Simulation summary

Q: What does r2SCAN on HSE06 geometries give for a rhenium interstitial (Re_i) in c-Si (charge 0, spin 1/2, about D2 symmetry, nucleus: Re with 10 Si at 2.45 to 2.73 Å, part of the defect and with the most spin) (remark: sensitive to the k-mesh)?
A: The site spin magnetisation (Voronoi-cell integration) is 0.273 electrons.

Q: What does PBEsol on HSE06 geometries give for B on Si's site next to interstitial F in alpha-quartz SiO2 (P3221) (charge -1, spin 1/2, about C1 symmetry, nucleus: Si with 1 F at 1.64 Å and 4 O at 1.64 to 1.85 Å, 1.66 Å from the atom with the most spin)?
A: The site spin magnetisation (Voronoi-cell integration) is -0.006 electrons.

Q: What does r2SCAN on HSE06 geometries give for a substitutional iron impurity at the silicon site (Fe_Si) in 4H-SiC (4H polytype, charge 0, spin 2, on the hexagonal site of Si, about Cs symmetry, nucleus: C with 3 Si at 1.86 Å and 1 Fe at 1.98 Å, 1.98 Å from the atom with the most spin)?
A: The site spin magnetisation (Voronoi-cell integration) is 0.173 electrons.

Task: estimate the r2SCAN on HSE06 geometries result for a defect pair of a vacancy on the nitrogen sublattice and a substitutional titanium impurity at the silicon site (V_N–Ti_Si) in beta-Si3N4 (P63/m, #176) (charge 0, spin 1/2, on the N site with 3 Si at a mean 1.73 Å, about Cs symmetry, nucleus: Ti with 4 N at 1.91 to 2.75 Å, part of the defect and with the most spin).
Answer: site spin magnetisation (Voronoi-cell integration) 0.568 electrons

Task: estimate the DD-PBE0 on HSE06 geometries result for a defect pair of a vacancy on the oxygen sublattice and a substitutional titanium impurity at the hafnium site (V_O–Ti_Hf) in monoclinic HfO2 (charge 0, spin 1, on the O site with 3 Hf at a mean 2.08 Å, about C1 symmetry, nucleus: Hf with 7 O at 2.06 to 2.26 Å, 3.33 Å from the atom with the most spin).
Answer: site spin magnetisation (Voronoi-cell integration) 0.007 electrons